First-principles data

r2SCAN run on NbAuAl (space group P-6m2) (remark: without LO-TO splitting) finished: highest optical phonon frequency at Γ = 341 1/cm
PET-OMAD-S (machine-learned potential) run on Sr3Ga2As4 (space group C2/m) (remark: without LO-TO splitting) finished: highest optical phonon frequency at Γ = 248 1/cm
HSE06 run on monoclinic ordered Cd0.6Zn0.4Se0.6S0.2Te0.2 (space group Cm, no. 8), -1% uniaxial strain parallel to [010] (remark: without LO-TO splitting) finished: highest optical phonon frequency at Γ = 295 1/cm
rVV10 run on triclinic AlBrI2 (space group P-1, no. 2) (remark: without LO-TO splitting) finished: highest optical phonon frequency at Γ = 408 1/cm
MACE-MPA-0+D3(BJ) (machine-learned potential) run on laitakarite (Bi4Se3) (space group R-3m), -4.5% uniaxial strain along [1-100] (remark: without LO-TO splitting) finished: highest optical phonon frequency at Γ = 162 1/cm
PET-OMAD-S (machine-learned potential) run on trigonal YSc2Al3N6 (space group P3m1, no. 156) (remark: without LO-TO splitting) finished: highest optical phonon frequency at Γ = 712 1/cm
PBEsol run on inverse perovskite Sc3InN, -3.6% uniaxial strain parallel to [110] (remark: without LO-TO splitting) finished: highest optical phonon frequency at Γ = 530 1/cm
r2SCAN run on monoclinic Pb6SeTe5 (space group C2/m, no. 12) (remark: without LO-TO splitting) finished: highest optical phonon frequency at Γ = 112 1/cm